At the PET-MAD-S 1.6 (machine-learned potential) level, monoclinic In₂Al₂N₃As [Pm] (-3% biaxial strain in the (001) plane, other dimensions held) (remark: without LO-TO splitting) shows a highest zone-center phonon frequency of 708 cm-1.
At the HISS level, orthorhombic TaAg₂ [Cmcm] shows a calculated band gap of 0.0 eV.
At the HSE06+D3(BJ) level, monoclinic HfTi₂S₆ [C2/m] shows a calculated band gap of 0.7 eV.
According to PBEsol+DMFT, cubic VFeCoGa [F-43m] has a largest lasting moment of a d shell in the paramagnet of 0.536 μB, a largest instantaneous moment of a d shell of 1.779 μB and a mass enhancement of the quasiparticles of 1.769.
According to HSE12, cubic KNa₂P [Fm-3m] has an elastic constant C44 of 17.49 GPa, a Poisson's ratio (Hill average) of 0.242, a longitudinal speed of sound in a polycrystal of 4.764 km/s, a transverse speed of sound in a polycrystal of 2.780 km/s and an elastic Debye temperature of 322.2 K.
At the DFT (PBEsol) level, rhombohedral ordered NaSn₀.₅Ge₀.₅Br₃ [R3] (remark: without LO-TO splitting) shows a highest zone-center phonon frequency of 170 cm-1.
At the r2SCAN meta-GGA level, CsRbHgTe [I-4m2] shows a mean electronic relative permittivity of 5.467, a long-wavelength refractive index (mean over directions) of 2.338 and a birefringence (extraordinary less ordinary index) of 0.000.
According to r2SCAN meta-GGA, hexagonal KIF₂ [P6₃/mmc] (remark: without LO-TO splitting) has a highest zone-center phonon frequency of 468 cm-1.
According to DFT (PBEsol), cubic MgZrIrRh [F-43m] has an elastic constant C44 of 91.20 GPa, a Drude plasma energy (mean over directions) of 2.558 eV, a resistivity times mean free path, ρλ (mean over directions) of 37.72 10⁻¹⁶ Ω m², a Poisson's ratio (Hill average) of 0.330, a longitudinal speed of sound in a polycrystal of 5.036 km/s and a transverse speed of sound in a polycrystal of 2.537 km/s.
At the MACE-MPA-0 (machine-learned potential) level, Si-III shows a lowest optical phonon at the zone centre (negative if imaginary) of 116.9 cm⁻¹.
According to DFT (PBEsol), tetragonal Ca₃Al₂O₆ [I4/mmm] has a calculated band gap of 2.6 eV.
According to HSE06 hybrid DFT, Na2YSbTe4 [P2/m] has a calculated band gap of 1.4 eV.